Calculated properties

AlMeCl2 adsorbed on Ir(111), with a quarter layer of O in fcc hollows (2×2), coverage 0.98 × 10¹⁴ cm⁻², molecular state by vdW-DF2 (remark: not checked against measurements; counts from the monomer, though the vapour can be largely dimers; at best metastable, as a reacted form is lower in r2SCAN+rVV10) → electronic adsorption energy ΔE_ads, exothermic negative -1.57 eV
Al(C2H5)3I* + Cu* -> Al(C2H5)2I* + Cu(C2H5)* step on the Al-terminated θ-CuAl2(001) slab by RPBE//rev-vdW-DF2 (remark: this method puts whole depositions too far uphill; the surface itself rearranges) → ΔE_r (each adsorbed species calculated separately) -0.48 eV
a-Al2O3 with F coverage of 7.2 nm⁻², B atom (bonded to 3 Cl, and to O of the surface) of intact adsorbed BCl3, 0.90 nm⁻² coverage by r2SCAN+rVV10 (remark: one small patch, and a learned potential made the glass; the surface is metastable, as it has a lower form; partly dissociated, with a bond stretched by over 18%; at best metastable, as a reacted form is lower; a bond of the surface opens) → smallest bonded B–Cl distance 1.78 Å, longest B–Cl bond length 2.08 Å, length of the B-O bond to the substrate 1.41 Å, Δz above the uppermost heavy atom of the adsorbate-free surface 1.0 Å
NiSi(010) (Pnma, b < a and b < c) with 3.5 H atoms per nm² adsorbed on the clean surface, reaction H(g) → H(surface), lateral cell area of 1.13 nm² by r2SCAN+rVV10 (remark: not checked against measurements; the starting surface has a lower form) → cumulative average reaction energy up to this coverage, starting from zero -2.97 eV
monolayer HfS2 on a polar monolayer of CuInP2S6, √3×√3 on 1×1 cells, rotated by 30°, the polar layer strained to fit, as the polar layer's dipole switches from away from HfS2 to toward it by r2SCAN+rVV10 (remark: not checked against measurements) → change in areal energy density -2.12 meV/Å^2, change in the vacuum-to-vacuum electrostatic potential difference, Δ(φ_above − φ_below) 1.085 V, change in the conduction band discontinuity ΔE_c (HfS2 minus polar layer) -0.603 eV, variation of the average electric potential at the HfS2 atomic positions, measured from the corresponding polar-layer average 0.593 V
free pair of neutral yttrium and bismuth atoms, b = 0 trajectory on the lowest electronic state found, as a function of relative translational energy by scalar-relativistic PBE0 (remark: not checked against measurements) → closest-approach distance at 300 eV 0.998 Å, closest-approach distance at 1000 eV 0.741 Å, closest-approach distance at 3000 eV 0.537 Å
O_i in a-In-Ga-Zn-O (In:Ga:Zn = 3:1:1), at a site where it rests at charge 0 as a peroxide ion, with O bonded to Zn at 2.00 Å, In at 2.19 Å, In at 2.21 Å, and O bonded to In at 2.33 Å, In at 2.42 Å, Zn at 2.50 Å, In at 2.55 Å by HISS (remark: a learned potential made the glass; not checked against measurements, and a related check on crystals missed; a single hole may be bound too weakly; one site in one model) → E_c − ε(-1/0) 1.20 eV, E_c − ε(-2/-1) 1.40 eV, ε(-1/0) − E_v 1.81 eV, ε(-2/-1) − E_v 1.60 eV
Ag2ScAl (Fm-3m) by TASK (remark: not checked against measurements) → total Fermi surface area, summed over both spins 21.9 Å⁻², average Fermi velocity 7.34 ×10⁵ m/s, Fermi-level DOS per atom 0.364 states/(eV atom)
NH3_ads → NH2_ads + H_ads on silicon-terminated tetragonal MoSi2(112) by rev-vdW-DF2 → nitrogen-hydrogen distance in the activated complex (bond being broken) 1.47 Å, absolute value of the transition-state imaginary frequency, frozen slab 1193 cm⁻¹, net QTAIM charge on the adsorbate in the transition state -0.56 e, ΔZPE‡ (forward) -0.21 eV
W (Im-3m), step along [1-10] on the (110) surface, unreconstructed, one layer high, from the vicinal (5 5 -2) surface with terraces 7.9 Å wide by r2SCAN+rVV10 on rescaled PBEsol geometries (remark: such dipoles came out smaller than the few measured ones) → step dipole per period along the edge (positive values lower the work function) 0.481 D
aqueous cleavage of the Ga-N bond of [Ga(OH)3-NH2]⁻ (a cluster model of GaN in an alkali) by F⁻, 3 added explicit waters, c(etchant) = 1 mol/L, via initial addition of the new group to the metal by DLPNO-CCSD(T)/CBS//B3LYP-D4 plus ωB97M-V/SMD solvation (remark: this method missed its lab check; the change with temperature is unreliable; continuum solvation is poor at so high a charge; the metal has fewer neighbors than in many solids, so may react far more easily than its film; the metal may hold too few waters; ωB97M-V's barriers on metals are below measured ones) → log10 of the per-bond transition state theory rate in s⁻¹ at 80 °C in 1 M etchant 2.3
SiCl4 adsorbed on amorphous InGaZnO4 with 6.9 OH per nm², coverage 0.86 per nm², intact by r2SCAN+rVV10 (remark: one small patch, and a learned potential made the glass; the surface is metastable, as it has a lower form; at best metastable, as a reacted form is lower in r2SCAN+rVV10) → shortest interfacial Cl-Zn bond, adsorbate Cl to substrate Zn 2.50 Å, shortest interfacial Si-O bond, adsorbate Si to substrate O 1.77 Å, shortest H···Cl hydrogen-bond distance (surface O-H donor) 2.45 Å, largest change in Si–Cl bond distance upon adsorption 0.305 Å
ferroelectric LiTaO3 (R3c), Ni_{i} defect by HSE06 (remark: a lower state may be missing; a charge may not be stable; this method missed its lab check on levels) → zero-phonon line for electron capture in charge state +3 4.03 eV, Franck-Condon shift d_FC for capture of an electron by a center of charge +3 1.38 eV, average phonon energy for electron capture in charge state +3 72 meV, Huang–Rhys factor S (lower bound, electron capture, q = +3) 19.1, classical CC-diagram barrier to nonradiative electron trapping by a defect of charge +3 1.27 eV, photoluminescence peak energy for radiative recombination of a conduction-band electron with the defect in charge state +3 2.65 eV
Al3Ni (Pnma), migration of a lattice Al atom into a neighboring V_Al site, 2.73 Å hop between symmetry-equivalent 8d Al sites, vector (0.16, 0.11, 0.5) in fractional coordinates by PBEsol + a wind-force scattering model (remark: the same calculation in r2SCAN missed its lab check; the calculated sign isn't robust; its sign is often wrong in transition metals) → wind effective valence times resistivity, K, with the current parallel to the atomic jump (negative sign for a wind force along the electron flow) -16 uOhm cm
aqueous reaction in which H2O2 oxidizes SiH2F-H at its Si–H bond, 1 M etchant, +3 explicit H2O, multi-step oxidation by DLPNO-CCSD(T)/CBS//B3LYP-D4 plus ωB97M-V/SMD solvation (remark: this method missed its lab check; no saddle was found, so a constrained structure stands in for it; in ωB97M-V/SMD it lies below a neighboring minimum, so is no barrier from that side) → ΔG‡(TS1) vs. separated reactants (Si–O formation, 25 °C) 27.1 kJ/mol
monoclinic ZrO2 (P21/c), W_{Zr} defect by r2SCAN (remark: the spin is unsure) → μ_W in the PAW sphere at defect charge state q = 0 1.61 μB, μ_W in the PAW sphere at defect charge state q = -1 1.01 μB
insertion RhCl(PF3)2(g) + SiH2(g) → Rh(SiH2Cl)(PF3)2(g) by transition-state theory with Eckart tunneling on ωB97M-V//ωB97X-D3(BJ) (remark: this method missed its lab check on rates; in ωB97M-V at 300 °C it's limited by collisions, so only an upper bound; overstated, as the saddle lies below the reactants; may be far slower at low pressure) → log10 of the high-pressure-limit rate constant (cm³ molecule⁻¹ s⁻¹) at 100 °C -9.4, log10 of the high-pressure-limit rate constant (cm³ molecule⁻¹ s⁻¹) at 200 °C -9.3, log10 of the high-pressure-limit rate constant (cm³ molecule⁻¹ s⁻¹) at 300 °C -9.3, log10 of the high-pressure-limit rate constant (cm³ molecule⁻¹ s⁻¹) at 400 °C -9.2
SnHBr + Br channel of gas-phase SnHBr2 dissociation by B2GP-PLYP-D3(BJ)//ωB97X-D3(BJ) (remark: not checked against measurements) → energy required to break the bond at T = 0 K 1.90 eV
gaseous SeMeBr, name: bromo(methyl)selenium by ωB97M-V//ωB97X-D3(BJ) → Br 4p character of the added electron's orbital in the geometry-optimised anion 50 %, Se 4p character of the added electron's orbital in the geometry-optimised anion 46 %, root-mean-square (RMS) radius of the orbital occupied by the extra electron in the geometry-optimized anion 2.2 Å
RuAl (Pm-3m), Ru excess of 0.2 at.% by PBEsol + transition-state theory with r2SCAN vibrations (remark: the same calculation in r2SCAN missed its lab check on diffusion in compounds; uses lower magnetic states in which it wasn't relaxed; a lower path may exist) → activation energy for net-transport (not tracer) diffusion of Al at 300 °C 4.02 eV, lg D of Al at 100 °C, mass-transport diffusivity rather than tracer diffusivity, D in cm² s⁻¹ -59.3, lg D of Al at 300 °C, mass-transport diffusivity rather than tracer diffusivity, D in cm² s⁻¹ -40.4, lg D of Al at 400 °C, mass-transport diffusivity rather than tracer diffusivity, D in cm² s⁻¹ -35.1
polar orthorhombic (Pca21) HfO2 with Y on 12.5% of the cation sites and compensating vacancies on 3.12% of the O sites, (001) epitaxial film, 0% biaxial strain, alloy modeled by one Hf28Y4O62 SQS by PBEsol (remark: not checked against measurements) → ⟨ε^S⟩, static relative permittivity 23.2, ε_zz^S (static, z along the film normal) 25.8, average ion-clamped dielectric constant ε_∞ 4.97, static dielectric constant along the long a axis at fixed strain 20.1, clamped static relative permittivity along b 23.7, polar-axis (c) static dielectric constant, strain-clamped 25.8
single Ni adatom on monolayer MoS2, unreacted with the surface by r2SCAN+rVV10 (remark: this method missed its lab check) → adatom adsorption energy vs. free atom, sign chosen so that positive means bound 3.27 eV
amorphous WO3, OH coverage 4.1 nm⁻² (native WOx model), reaction O-[C5H13O2Si]* + Ru(EtCp)2 → O-Ru(EtCp)* + [C5H13O2Si]EtCp (Ru(EtCp)2 = bis(ethylcyclopentadienyl)ruthenium) at a full inhibitor layer of trimethoxy(propyl)silane (bound by Si(nPr)(OMe)3 + H* → SiC5H13O2* + CH4O; 2.0 per nm²), less one molecule per cell,, cell footprint 1.46 nm², gas pressure set to 10 Pa by transition-state theory on r2SCAN+rVV10 (remark: not checked against measurements; from a constrained structure, not a true saddle; one patch of a glass that a learned potential made; the final products' energy is unknown; with estimated vibrations) → lg(r_net / s⁻¹) per site, competing pathways excluded, T = 150 °C -53.2, lg(r_net / s⁻¹) per site, competing pathways excluded, T = 250 °C -43.3, lg(r_net / s⁻¹) per site, competing pathways excluded, T = 350 °C -36.5
(0001) surface of wurtzite CoO bearing 5.7 bridging OH groups per square nanometre, representing cobalt native oxide, reaction MoCl5 → MoCl4* + Cl* at a full inhibitor layer of butanethiol (bound by BuSH + OH* → C4H9S* + H2O; 5.7 per nm²), cell footprint 1.40 nm², gas pressure set to 10 Pa by transition-state theory on optB88-vdW//r2SCAN+rVV10 (remark: not checked against measurements; a higher saddle may lie on the way; a surface atom is drawn up, over an unknown barrier; from a constrained structure, not a true saddle; its electronic state is in doubt; other bonds change too; the product can fall back, so it assumes a further step that takes 1 s; the top may be a constrained point on the way into the layer; this method nearly closes the oxide's gap; with estimated vibrations) → lg(r_net / s⁻¹) per site, competing pathways excluded, T = 250 °C -16.1, lg(r_net / s⁻¹) per site, competing pathways excluded, T = 400 °C -12.6, lg(r_net / s⁻¹) per site, competing pathways excluded, T = 550 °C -11.0